NiRhIr$_{2}$ intermetallic (C2/m) by r²SCAN → reflectivity for light of wavelength 450 nm 72 %, reflectivity for light of wavelength 550 nm 76 %, reflectivity for light of wavelength 633 nm 78 %, reflectivity for light of wavelength 650 nm 78 %
LaPd4Ag (F-43m) by r²SCAN → PDOS(E$_{F}$) of lanthanum 5d orbitals per eV per atom of La 0.83, PDOS(E$_{F}$) of lanthanum 4f orbitals per eV per atom of La 0.047, PDOS(E$_{F}$) of palladium 4d orbitals per eV per atom of Pd 0.74, PDOS(E$_{F}$) of silver 4d orbitals per eV per atom of Ag 0.026
Ag$_{5}$In$_{2}$Sn$_{2}$ intermetallic (P$\bar{1}$) by r²SCAN → formation energy 0.06 eV/atom
Zr$_{2}$Ir$_{3}$Pt$_{3}$ intermetallic (Pmmm) by r²SCAN → C$_{44}$ 176 GPa, C$_{55}$ 169 GPa, C$_{66}$ 176 GPa